r²SCAN+rVV10 run on NH₂/NH-terminated β-Si₃N₄(0001) (6.0 NH₂/nm², 6.0 NH/nm²), etch step (*N)2SiF2 + MeOH(g) → (*N)SiF2(OCH3) + *NH (MeOH breaking the Si-N back bond; once the site has reacted with 1 HF; the site also has a dative bond to *NH2), lateral cell size: 1.50 nm² finished: slab HOMO energy vs. vacuum before the reaction step = -4.59 eV, energy of the lowest unoccupied state of the initial slab, referenced to vacuum = -0.72 eV, change in the slab's outward dipole per simulation cell on going from the unreacted surface to the saddle point = 0.28 e Å
r²SCAN+rVV10 run on α-cristobalite SiO₂(101) surface with 4.9 single silanols/nm², etch step (*O)3SiCl + H2O(g) → (*O)3Si(OH) + HCl(g) (H2O replacing Cl), lateral cell size: 1.63 nm² finished: slab HOMO energy vs. vacuum before the reaction step = -8.23 eV, energy of the lowest unoccupied state of the initial slab, referenced to vacuum = -1.58 eV, change in the slab's outward dipole per simulation cell on going from the unreacted surface to the saddle point = -0.03 e Å
r²SCAN+rVV10 run on (2×1) Si₀.₅Ge₀.₅(100) with one hydrogen atom chemisorbed on each atom of the surface dimers, etch step (*Ge)(*GeH)(*Si)Si(OH) + H2O(g) → (*Ge)(*GeH)Si(OH)2 + *SiH (H2O breaking the Si-Si back bond), reacting Si initially bonded to O (1.66 Å), Si (2.36 Å), Ge (2.40 Å) and Ge (2.47 Å), breaking the 2.36 Å bond, cell area 1.22 nm² (remark: its k-points omit Γ, so the gap may be too wide; one random arrangement of the alloy) finished: slab HOMO energy vs. vacuum before the reaction step = -4.92 eV, energy of the lowest unoccupied state of the initial slab, referenced to vacuum = -3.29 eV
r²SCAN+rVV10 run on MoS₂ nanosheet one layer thick, carrying 2.9 O adatoms per square nanometre, in-plane supercell area: 1.40 nm2 (remark: this coverage is unstable against its neighbours, or a lower structure was missed) finished: valence band maximum of the slab relative to vacuum = -7.12 eV, absolute conduction band edge energy of the slab (vacuum scale) = -5.45 eV
r²SCAN+rVV10 run on Ge(100)-(2×1), with one Cl on each dimer atom, etch step (*Ge)2(*GeCl)GeCl + HF(g) → (*Ge)2GeClF + *GeHCl (HF breaking the Ge-Ge dimer bond), 1.28 nm² cell (remark: its k-points omit Γ, so the gap may be too wide) finished: slab HOMO energy vs. vacuum before the reaction step = -6.41 eV, energy of the lowest unoccupied state of the initial slab, referenced to vacuum = -5.10 eV
HSE06//r²SCAN+rVV10 run on hydroxylated anatase TiO₂(001) with a terminal OH coverage of 4.7 per nm², in which 3.1 OH per nm² have been replaced by F, in-plane supercell area: 1.28 nm2 (remark: a rebuilt layer, which a real surface needn't reach) finished: valence band maximum of the slab relative to vacuum = -9.43 eV, absolute conduction band edge energy of the slab (vacuum scale) = -5.48 eV
HSE06//r²SCAN+rVV10 run on initially bare wurtzite ZnO(10-10), after replacing 1.5 O per nm² by S, 1.34 nm² cell finished: valence band maximum of the slab relative to vacuum = -6.67 eV, absolute conduction band edge energy of the slab (vacuum scale) = -4.39 eV
r²SCAN+rVV10 run on Cl-terminated Si(100)-(2×1), one Cl per surface dimer atom, inhibitor layer of butanethiol (bound by BuSH + Cl* → C4H9S* + HCl), in-plane cell area 1.18 nm², areal density of 0.8 molecules/nm² (remark: this layer may not form) finished: highest occupied level of the slab relative to vacuum = -5.73 eV, lowest unoccupied state of the slab, referenced to vacuum = -4.23 eV
HSE06//r²SCAN+rVV10 run on amorphous HfO2 with 6.7 OH per nm², after replacing 5.0 OH per nm² by Br, 1.20 nm² cell (remark: a rebuilt layer, which a real surface needn't reach; one patch of a glass that a learned potential made) finished: valence band maximum of the slab relative to vacuum = -7.89 eV, absolute conduction band edge energy of the slab (vacuum scale) = -3.01 eV
r²SCAN+rVV10 run on chlorine-exchanged hydroxylated α-Al₂O₃(0001) (15.3 bridging OH nm⁻², 15.3 nm⁻² of them replaced by Cl), in-plane supercell area: 1.37 nm2 (remark: a rebuilt layer, which a real surface needn't reach) finished: valence band maximum of the slab relative to vacuum = -7.68 eV, absolute conduction band edge energy of the slab (vacuum scale) = -2.68 eV
r²SCAN+rVV10 run on GaN(10-10) facet whose top Ga atoms each carry one OH and whose top N atoms each carry one H, etch step *Ga + *NH + HCl(g) + H2O(g) → *Ga-Cl + *NH-H + H2O(g) (HCl splitting its H-Cl bond over Ga and NH, with H2O as the proton's relay), lateral cell size: 0.99 nm² finished: position of the slab's highest occupied electronic level after the step and loss of any gaseous product (vacuum level set to zero) = -6.86 eV, bottom of the slab's unoccupied states relative to vacuum at the end of the step, with any evolved gas removed = -3.98 eV, shift in the out-of-plane dipole per cell relative to the pre-step surface (positive toward vacuum, after reaction and loss of any volatile product) = -0.18 e Å
r²SCAN+rVV10 run on amorphous Si2N2O with 1.7 NH2, 3.4 OH and 3.4 NH per nm², etch step (*NH)2(*O)Si(OH) + HF(g) + HF(g) → (*NH)2(*O)SiF + HF(g) + H2O(g) (HF replacing OH, with a second HF as the proton's relay), at the Si that starts bonded to O at 1.62, O at 1.66, N at 1.70 and N at 1.73 Å, whose 1.62 Å bond breaks, 1.18 nm² cell (remark: its edge-sharing tetrahedra may be unusually reactive; one patch of a glass that a learned potential made; one site of one small amorphous model; the surface is metastable, as it has a lower form) finished: position of the slab's highest occupied electronic level after the step and loss of any gaseous product (vacuum level set to zero) = -5.53 eV, bottom of the slab's unoccupied states relative to vacuum at the end of the step, with any evolved gas removed = -1.09 eV, shift in the out-of-plane dipole per cell relative to the pre-step surface (positive toward vacuum, after reaction and loss of any volatile product) = 0.04 e Å